Simulation summary

tetragonal HoCuPH (space group P4/nmm)
functional: r2SCAN meta-GGA
remark: 4f moments left out
total magnetic moment per atom: 0.0 Bohr magnetons per atom

PbBe2(PO4)2 (space group P21/c)
functional: r2SCAN+rVV10
total magnetic moment per atom: 0.0 Bohr magnetons per atom

rhombohedral CsSbF6 (space group R-3)
functional: r2SCAN+rVV10
total magnetic moment per atom: 0.0 Bohr magnetons per atom

Na3AsSe4 (space group I-43m)
functional: r2SCAN+rVV10
total magnetic moment per atom: 0.0 Bohr magnetons per atom

tetragonal Pt-Ag-In compound Pt2AgIn (space group I4/mmm)
functional: r2SCAN meta-GGA
total magnetic moment per atom: 0.0 Bohr magnetons per atom

hexagonal calcium gallium silicide Ca3Ga2Si4 (space group P-62m)
functional: r2SCAN meta-GGA
total magnetic moment per atom: 0.0 Bohr magnetons per atom

LaSbO4 (space group Cmc21)
functional: HSE06 hybrid DFT
total magnetic moment per atom: 0.0 Bohr magnetons per atom

rhombohedral lutetium copper oxide LuCuO2 (space group R-3m)
functional: r2SCAN+rVV10
total magnetic moment per atom: 0.0 Bohr magnetons per atom